DFT results

compound  symmetry  system  functional  ionization potential [eV]
Ag2HgGeSe2Te2  Fmm2  (110)-oriented surface, 15.3 Å slab  GGA-PBEsol  5.08
Cs2CuAuCl6 (cesium copper gold chloride)  I4/mmm  (100)-oriented surface, 10.7 Å slab  r²SCAN  5.91
Ca2Au2PSb  P3m1  (11-20)-oriented surface, 8.9 Å slab  HSE  4.17
HfSeTe  F-43m  (100)-oriented surface, 9.7 Å slab  r²SCAN  5.13